First-principles data

We ran DFT (r2SCAN) on ScTi2N [R-3m, No. 166] and found that its heat of formation is -1.0 eV atom⁻¹.
We ran MACE-MPA-0 (machine-learned potential) on Y3NiIn5 [P-62m] and found that its heat of formation is -0.5 eV atom⁻¹.
When Sc2Ir4SnGe [P4/nmm] is calculated with DFT (LDA) (remark: doubtful: it includes the strain energy of another functional's geometry), the heat of formation is -0.7 eV atom⁻¹.
We ran PET-OMat-S (machine-learned potential) on Zn4NbMn [F-43m, No. 216] and found that its heat of formation is 0.0 eV atom⁻¹.
When RhBiF6 [R-3, No. 148] is calculated with RPA@r2SCAN, the heat of formation is -2.0 eV atom⁻¹.
We ran hybrid DFT (HSE06) on SrGeOSe2 [P2_12_12_1, No. 19] (remark: doubtful: it includes the strain energy of another functional's geometry) and found that its heat of formation is -1.6 eV atom⁻¹.
When RbK2Cu3Bi2 [R-3m] is calculated with DFT (LDA) (remark: doubtful: it includes the strain energy of another functional's geometry), the heat of formation is -0.1 eV atom⁻¹.
We ran DFT (LDA) on K2RbP [Pm-3m, No. 221] (remark: doubtful: it includes the strain energy of another functional's geometry) and found that its heat of formation is 0.0 eV atom⁻¹.
When GaIn5P3As3 [Cm, No. 8] is calculated with DFT-PBEsol, the heat of formation is -0.2 eV atom⁻¹.
When BaSbTe2F [P4/mmm, No. 123] is calculated with hybrid DFT (HSE06) (remark: doubtful: it includes the strain energy of another functional's geometry), the heat of formation is -1.4 eV atom⁻¹.
When Mg2Hg3Te5 [I-4m2] is calculated with PET-OMat-S+D3(BJ) (machine-learned potential), the heat of formation is -0.4 eV atom⁻¹.
We ran SevenNet-0 (machine-learned potential) on CsPO2 [P3_121, No. 152] and found that its heat of formation is -1.8 eV atom⁻¹.
When TiPo [P63/mmc] is calculated with DFT (r2SCAN), the heat of formation is 0.0 eV atom⁻¹.
We ran SCAN on WSb2 [I4/mcm, No. 140] and found that its heat of formation is 0.4 eV atom⁻¹.
When Ca2GeAs2 [Cmc21] is calculated with DFT (r2SCAN), the heat of formation is -0.9 eV atom⁻¹.
When Pb2TiSnO6 [Fm-3m] is calculated with DFT (r2SCAN), the heat of formation is -2.0 eV atom⁻¹.